First-principles data

MgSrGe in Pnma was studied in DFT-HSE06, where its p-type Fermi surface complexity factor calculated with the HSE06 hybrid functional equals 1.0, its mh* in the lightest direction (HSE06) equals 0.35 m_0, its maximum effective mass of holes over all directions with the HSE06 hybrid functional equals 0.60 m_0, its HSE06 minimum direct VB1–VB2 splitting near the VBM equals 0.07 eV, its assured valence-band Fermi surface complexity factor Nv*K* from HSE06 equals 1.0 and its assured hole DOS mass mdh calculated with the HSE06 hybrid functional equals 0.48 m_0.
Within DFT-HSE06, CuGe12Si16P3 in P1 is found to have a p-type Fermi surface complexity factor calculated with the HSE06 hybrid functional of 2.9, a mh* in the lightest direction (HSE06) of 0.17 m_0, a maximum effective mass of holes over all directions with the HSE06 hybrid functional of 3.66 m_0, a HSE06 minimum direct VB1–VB2 splitting near the VBM of 0.05 eV, an assured valence-band Fermi surface complexity factor Nv*K* from HSE06 of 2.9 and an assured hole DOS mass mdh calculated with the HSE06 hybrid functional of 0.75 m_0.
Within DFT-HSE06, K2TeO3 in P-3 is found to have a p-type Fermi surface complexity factor calculated with the HSE06 hybrid functional of 1.0, a mh* in the lightest direction (HSE06) of 1.69 m_0, a maximum effective mass of holes over all directions with the HSE06 hybrid functional of 5.60 m_0, a HSE06 minimum direct VB1–VB2 splitting near the VBM of 0.25 eV, an assured valence-band Fermi surface complexity factor Nv*K* from HSE06 of 1.0 and an assured hole DOS mass mdh calculated with the HSE06 hybrid functional of 2.84 m_0.
Within DFT-HSE06, zinc-blende ZnS in F-43m is found to have a p-type Fermi surface complexity factor calculated with the HSE06 hybrid functional of 2.2, a mh* in the lightest direction (HSE06) of 0.87 m_0, a maximum effective mass of holes over all directions with the HSE06 hybrid functional of 0.87 m_0, a HSE06 minimum direct VB1–VB2 splitting near the VBM of 0.00 eV, an assured valence-band Fermi surface complexity factor Nv*K* from HSE06 of 2.2 and an assured hole DOS mass mdh calculated with the HSE06 hybrid functional of 1.49 m_0.
InGeS in R-3m was studied in DFT-HSE06, where its p-type Fermi surface complexity factor calculated with the HSE06 hybrid functional equals 4.9, its mh* in the lightest direction (HSE06) equals 0.27 m_0, its maximum effective mass of holes over all directions with the HSE06 hybrid functional equals 0.45 m_0, its HSE06 minimum direct VB1–VB2 splitting near the VBM equals 0.01 eV, its assured valence-band Fermi surface complexity factor Nv*K* from HSE06 equals 4.3 and its assured hole DOS mass mdh calculated with the HSE06 hybrid functional equals 0.81 m_0.
beta-B2O3 in Cmc21 was studied in DFT-HSE06, where its p-type Fermi surface complexity factor calculated with the HSE06 hybrid functional equals 3.7, its mh* in the lightest direction (HSE06) equals 2.17 m_0, its maximum effective mass of holes over all directions with the HSE06 hybrid functional equals 4.28 m_0, its HSE06 minimum direct VB1–VB2 splitting near the VBM equals 0.00 eV, its assured valence-band Fermi surface complexity factor Nv*K* from HSE06 equals 3.7 and its assured hole DOS mass mdh calculated with the HSE06 hybrid functional equals 5.65 m_0.
Within DFT-HSE06, GaGeSe in R-3m is found to have a p-type Fermi surface complexity factor calculated with the HSE06 hybrid functional of 2.2, a mh* in the lightest direction (HSE06) of 0.21 m_0, a maximum effective mass of holes over all directions with the HSE06 hybrid functional of 0.43 m_0, a HSE06 minimum direct VB1–VB2 splitting near the VBM of 0.01 eV, an assured valence-band Fermi surface complexity factor Nv*K* from HSE06 of 2.2 and an assured hole DOS mass mdh calculated with the HSE06 hybrid functional of 0.54 m_0.
Within DFT-HSE06, SnP2S6 in R3 is found to have a p-type Fermi surface complexity factor calculated with the HSE06 hybrid functional of 7.2, a mh* in the lightest direction (HSE06) of 0.77 m_0, a maximum effective mass of holes over all directions with the HSE06 hybrid functional of 40.2 m_0, a HSE06 minimum direct VB1–VB2 splitting near the VBM of 0.03 eV, an assured valence-band Fermi surface complexity factor Nv*K* from HSE06 of 7.2 and an assured hole DOS mass mdh calculated with the HSE06 hybrid functional of 4.27 m_0.
Within DFT-HSE06, InAsSe in Pnma is found to have a p-type Fermi surface complexity factor calculated with the HSE06 hybrid functional of 2.8, a mh* in the lightest direction (HSE06) of 0.34 m_0, a maximum effective mass of holes over all directions with the HSE06 hybrid functional of 1.86 m_0, a HSE06 minimum direct VB1–VB2 splitting near the VBM of 0.00 eV, an assured valence-band Fermi surface complexity factor Nv*K* from HSE06 of 2.8 and an assured hole DOS mass mdh calculated with the HSE06 hybrid functional of 1.18 m_0.
Ga2HgSe2 in R-3m was studied in DFT-HSE06, where its p-type Fermi surface complexity factor calculated with the HSE06 hybrid functional equals 4.3, its mh* in the lightest direction (HSE06) equals 0.14 m_0, its maximum effective mass of holes over all directions with the HSE06 hybrid functional equals 2.64 m_0, its HSE06 minimum direct VB1–VB2 splitting near the VBM equals 1.04 eV, its assured valence-band Fermi surface complexity factor Nv*K* from HSE06 equals 4.3 and its assured hole DOS mass mdh calculated with the HSE06 hybrid functional equals 1.00 m_0.
Within DFT-HSE06, In2GeS4 in C2/m is found to have a p-type Fermi surface complexity factor calculated with the HSE06 hybrid functional of 5.3, a mh* in the lightest direction (HSE06) of 0.29 m_0, a maximum effective mass of holes over all directions with the HSE06 hybrid functional of 2.64 m_0, a HSE06 minimum direct VB1–VB2 splitting near the VBM of 1.16 eV, an assured valence-band Fermi surface complexity factor Nv*K* from HSE06 of 1.9 and an assured hole DOS mass mdh calculated with the HSE06 hybrid functional of 0.74 m_0.
Within DFT-HSE06, Zn2OS in I-42d is found to have a p-type Fermi surface complexity factor calculated with the HSE06 hybrid functional of 1.6, a mh* in the lightest direction (HSE06) of 0.64 m_0, a maximum effective mass of holes over all directions with the HSE06 hybrid functional of 2.75 m_0, a HSE06 minimum direct VB1–VB2 splitting near the VBM of 0.22 eV, an assured valence-band Fermi surface complexity factor Nv*K* from HSE06 of 1.6 and an assured hole DOS mass mdh calculated with the HSE06 hybrid functional of 1.78 m_0.
Within DFT-HSE06, Zn4RbP3 in P4/mmm is found to have a p-type Fermi surface complexity factor calculated with the HSE06 hybrid functional of 3.4, a mh* in the lightest direction (HSE06) of 0.50 m_0, a maximum effective mass of holes over all directions with the HSE06 hybrid functional of 9.40 m_0, a HSE06 minimum direct VB1–VB2 splitting near the VBM of 0.02 eV, an assured valence-band Fermi surface complexity factor Nv*K* from HSE06 of 3.4 and an assured hole DOS mass mdh calculated with the HSE06 hybrid functional of 1.64 m_0.
Within DFT-HSE06, Bi5KS8 in Cm is found to have a p-type Fermi surface complexity factor calculated with the HSE06 hybrid functional of 1.9, a mh* in the lightest direction (HSE06) of 0.87 m_0, a maximum effective mass of holes over all directions with the HSE06 hybrid functional of 2.04 m_0, a HSE06 minimum direct VB1–VB2 splitting near the VBM of 0.15 eV, an assured valence-band Fermi surface complexity factor Nv*K* from HSE06 of 1.8 and an assured hole DOS mass mdh calculated with the HSE06 hybrid functional of 1.61 m_0.
Within DFT-HSE06, Nb2SrO4 in Pbcm is found to have a p-type Fermi surface complexity factor calculated with the HSE06 hybrid functional of 1.0, a mh* in the lightest direction (HSE06) of 0.58 m_0, a maximum effective mass of holes over all directions with the HSE06 hybrid functional of 0.85 m_0, a HSE06 minimum direct VB1–VB2 splitting near the VBM of 0.34 eV, an assured valence-band Fermi surface complexity factor Nv*K* from HSE06 of 1.0 and an assured hole DOS mass mdh calculated with the HSE06 hybrid functional of 0.64 m_0.
HgZnO2 in R-3m was studied in DFT-HSE06, where its p-type Fermi surface complexity factor calculated with the HSE06 hybrid functional equals 9.4, its mh* in the lightest direction (HSE06) equals 0.87 m_0, its maximum effective mass of holes over all directions with the HSE06 hybrid functional equals 1.54 m_0, its HSE06 minimum direct VB1–VB2 splitting near the VBM equals 0.05 eV, its assured valence-band Fermi surface complexity factor Nv*K* from HSE06 equals 9.4 and its assured hole DOS mass mdh calculated with the HSE06 hybrid functional equals 5.48 m_0.
NiAs-type BeSe was studied in DFT-HSE06, where its p-type Fermi surface complexity factor calculated with the HSE06 hybrid functional equals 4.3, its mh* in the lightest direction (HSE06) equals 0.16 m_0, its maximum effective mass of holes over all directions with the HSE06 hybrid functional equals 2.68 m_0, its HSE06 minimum direct VB1–VB2 splitting near the VBM equals 0.35 eV, its assured valence-band Fermi surface complexity factor Nv*K* from HSE06 equals 4.3 and its assured hole DOS mass mdh calculated with the HSE06 hybrid functional equals 1.14 m_0.